Calculated properties

Within DD-RSH-CAM, a platinum dopant on an aluminum site (Pt_Al) in rhombohedral LaAlO3 [#167] (remark: this charge state isn't settled) is found to have a distance from the Pt atom to its nearest neighbour, O (charge +3) of 1.90 Å, a displacement of the Pt atom from the lattice site (charge +3) of 0.00 Å, a distance from the Pt atom to its nearest neighbour, O (charge +2) of 1.91 Å, a displacement of the Pt atom from the lattice site (charge +2) of 0.00 Å, a distance from the Pt atom to its nearest neighbour, O (charge +1) of 1.97 Å and a displacement of the Pt atom from the lattice site (charge +1) of 0.00 Å.
A platinum dopant on a silicon site (Pt_Si) in alpha-quartz SiO2 [#154] was studied in r²SCAN, where its distance from the Pt atom to its nearest neighbour, O (charge +2) equals 1.82 Å, its displacement of the Pt atom from the lattice site (charge +2) equals 0.18 Å, its distance from the Pt atom to its nearest neighbour, O (charge 0) equals 1.93 Å, its displacement of the Pt atom from the lattice site (charge 0) equals 0.06 Å, its distance from the Pt atom to its nearest neighbour, O (charge -1) equals 1.95 Å and its displacement of the Pt atom from the lattice site (charge -1) equals 0.11 Å.
Within DD-RSH-CAM, a platinum dopant on a tantalum site (Pt_Ta) in B-Ta2O5 [#15] is found to have a distance from the Pt atom to its nearest neighbour, O (charge +3) of 1.90 Å, a displacement of the Pt atom from the lattice site (charge +3) of 0.21 Å, a distance from the Pt atom to its nearest neighbour, O (charge +2) of 1.90 Å, a displacement of the Pt atom from the lattice site (charge +2) of 0.21 Å, a distance from the Pt atom to its nearest neighbour, O (charge +1) of 1.91 Å and a displacement of the Pt atom from the lattice site (charge +1) of 0.20 Å.
Within r²SCAN, a platinum dopant on a gallium site (Pt_Ga) in β-Ga2O3 [#12] (Wyckoff position 4i, 6-fold coordinated by O, average bond length 2.00 Å) (remark: this charge state isn't settled) is found to have a distance from the Pt atom to its nearest neighbour, O (charge 0) of 2.02 Å and a displacement of the Pt atom from the lattice site (charge 0) of 0.06 Å.
Within DD-RSH-CAM, a platinum interstitial defect (Pt_i) in polar orthorhombic ZrO2 (remark: the guest may have taken a host atom's site; this charge state isn't settled) is found to have a distance from the Pt atom to its nearest neighbour, O (charge -2) of 2.31 Å.